First-principles data

## AuAgPt3 (space group Cm, no. 8), R3m-ordered
r²SCAN results
average DOS within approximately ±0.4 eV of the Fermi level: 0.836 states/eV per atom
energy relative to the ordered Cm structure: 13.63 meV per atom

## SnPtSr (space group P2_13, no. 198)
r²SCAN results
average DOS within approximately ±0.4 eV of the Fermi level: 0.355 states/eV per atom

## W6Si3C2N (space group P2, no. 3), biaxial ε_∥ = +1%, (001) plane
LDA results
average DOS within approximately ±0.4 eV of the Fermi level: 0.478 states/eV per atom

## Zr2Sr3Se7 (space group I4/mmm, no. 139), keeping the Sr3Ru2Se7 lattice
r²SCAN results
average DOS within approximately ±0.4 eV of the Fermi level: 0.088 states/eV per atom

## HfZr5C6 (space group C2/m), +2.25% biaxial strain in the (100) plane
r²SCAN results
average DOS within approximately ±0.4 eV of the Fermi level: 0.141 states/eV per atom
total energy per atom referenced to zero strain: 20.21 meV per atom
mean in-plane stress σ_∥ (positive = tensile): 10.77 GPa

## Cu2C3S3 (space group P-1, no. 2), at 3 GPa
r²SCAN results
average DOS within approximately ±0.4 eV of the Fermi level: 0.198 states/eV per atom

## MgVF6 (space group I4/mmm)
r²SCAN results
average DOS within approximately ±0.4 eV of the Fermi level: 0.507 states/eV per atom
spin polarization near the Fermi level: 100 %
largest on-site spin moment: 1.012 μ_B

## PdPtSe3S (space group P-1, no. 2), ordering with P-1 symmetry, 42% of pairs unlike
LDA results
average DOS within approximately ±0.4 eV of the Fermi level: 0.223 states/eV per atom

## NiTa (space group Pmma, no. 51)
r²SCAN+rVV10 results
average DOS within approximately ±0.4 eV of the Fermi level: 0.844 states/eV per atom

## PtCo3Ga4 (space group R3), no spin
SOGGA results
average DOS within approximately ±0.4 eV of the Fermi level: 0.891 states/eV per atom

## NbTe2 (space group P63/mmc), +2% biaxial strain in the (0001) plane
rev-vdW-DF2 results
average DOS within approximately ±0.4 eV of the Fermi level: 0.681 states/eV per atom
total energy per atom referenced to zero strain: 7.596 meV per atom
mean in-plane stress σ_∥ (positive = tensile): 2.392 GPa

## NbHf3O8 (space group Cmmm, no. 65)
HSE12s results
remark: doubtful: a missing or small moment may come from starting with too little spin, or none
average DOS within approximately ±0.4 eV of the Fermi level: 0.234 states/eV per atom

## AuPt4Mn5 (space group P4/mmm, no. 123), non-spin-polarized
r²SCAN results
average DOS within approximately ±0.4 eV of the Fermi level: 1.620 states/eV per atom
ΔE vs. FM start: 1896 meV per Mn atom

## Zn5Ir6Al (space group Immm), +1% uniaxial strain along [100]
GGA-PBEsol results
average DOS within approximately ±0.4 eV of the Fermi level: 0.727 states/eV per atom
total energy per atom referenced to zero strain: 1.131 meV per atom
σ (uniaxial, tension positive): 2.718 GPa

## Cr3Hf4C2N5 (space group R3m, no. 160)
r²SCAN results
average DOS within approximately ±0.4 eV of the Fermi level: 0.316 states/eV per atom
spin polarization near the Fermi level: 29.55 %
largest on-site spin moment: 2.859 μ_B

## Sc5SiSe4S (space group C2/m, no. 12)
v2-sregTM results
average DOS within approximately ±0.4 eV of the Fermi level: 0.247 states/eV per atom

## Zr8Rh2FeNi (space group P4212), -0.75% biaxial strain in the (001) plane
GGA-PBEsol results
average DOS within approximately ±0.4 eV of the Fermi level: 1.195 states/eV per atom
total energy per atom referenced to zero strain: 1.308 meV per atom
mean in-plane stress σ_∥ (positive = tensile): -1.727 GPa

## Sn3Si3C8 (space group R3m, no. 160)
GGA-PBEsol results
remark: doubtful: the average over energy may be far from the value at the Fermi level itself, and can even change the other way
average DOS within approximately ±0.4 eV of the Fermi level: 0.052 states/eV per atom

## Hf3TiFe8 (space group R3m)
mTASK results
remark: doubtful
average DOS within approximately ±0.4 eV of the Fermi level: 0.460 states/eV per atom
spin polarization near the Fermi level: -6.35 %
largest on-site spin moment: 2.516 μ_B

## CrPdSe4 (space group P2/m, no. 10), magnetic moments reversed on every other (100) plane
rev-vdW-DF2 results
average DOS within approximately ±0.4 eV of the Fermi level: 0.484 states/eV per atom
largest on-site spin moment: 2.643 μ_B
total energy with respect to the ferromagnetically initialized calculation: 15.86 meV per Cr atom

## Ga3Al3Rh4Ir2 (space group Pmmm, no. 47)
r²SCAN results
remark: doubtful: the average over energy may be far from the value at the Fermi level itself, and can even change the other way
average DOS within approximately ±0.4 eV of the Fermi level: 0.344 states/eV per atom

## AlNb12Si5C6 (space group P-62m, no. 189)
WC results
average DOS within approximately ±0.4 eV of the Fermi level: 0.395 states/eV per atom

## CdZnAg4O8 (space group F-43m, no. 216)
v2-sregTM results
remark: doubtful: the cells may be in different spin or electronic states, so their differences needn't come from the stated change
average DOS within approximately ±0.4 eV of the Fermi level: 0.931 states/eV per atom

## CoZrSi (space group Pnma, no. 62), biaxial ε_∥ = +1.2%, (010) plane
r²SCAN results
average DOS within approximately ±0.4 eV of the Fermi level: 0.660 states/eV per atom
total energy per atom referenced to zero strain: 4.064 meV per atom
mean in-plane stress σ_∥ (positive = tensile): 3.622 GPa

## SnCdAs2 (space group Ama2, no. 40)
GGA-PBEsol results
average DOS within approximately ±0.4 eV of the Fermi level: 0.137 states/eV per atom
energy relative to the ordered I-42d structure: 31.29 meV per atom

## CrCa2P3 (space group P-1, no. 2), under biaxial strain of -3% in the (001) plane, other dimensions fixed
r²SCAN results
average DOS within approximately ±0.4 eV of the Fermi level: 0.384 states/eV per atom
total energy per atom referenced to zero strain: 14.64 meV per atom
mean in-plane stress σ_∥ (positive = tensile): -4.022 GPa

## Hf3NbAl12 (space group Im-3m)
HSE06 results
average DOS within approximately ±0.4 eV of the Fermi level: 0.415 states/eV per atom

## NiCo2S4 (space group Fd-3m), -3% biaxial strain in the (001) plane
LDA results
average DOS within approximately ±0.4 eV of the Fermi level: 0.530 states/eV per atom

## AuAgW16 (space group C2/m, no. 12)
r²SCAN results
average DOS within approximately ±0.4 eV of the Fermi level: 0.655 states/eV per atom

## Fe8PtCo2 (space group C2/m, no. 12)
GGA-PBEsol results
average DOS within approximately ±0.4 eV of the Fermi level: 0.751 states/eV per atom
spin polarization near the Fermi level: -32.61 %
largest on-site spin moment: 2.665 μ_B

## Pt4TiS3Se7 (space group P3m1, no. 156)
r²SCAN+D3(BJ) results
average DOS within approximately ±0.4 eV of the Fermi level: 0.172 states/eV per atom

## CdWSe4 (space group P2/c)
v2-sregTM results
average DOS within approximately ±0.4 eV of the Fermi level: 0.283 states/eV per atom